Calculated properties

orthorhombic HfMgSc<sub>2</sub> (#25) by r2SCAN+rVV10 -> modulus of rigidity (G) 27 GPa, Young's modulus E 72 GPa
orthorhombic NiO<sub>4</sub>Se (#63) by r2SCAN+U -> ρ 4.77 g/cc, energy relative to the most stable decomposition products -79 meV atom⁻¹ [expt.: density = 4.808 g/cm³ (NiSO4 type, 298 K, X-ray density, X-ray powder diffraction)]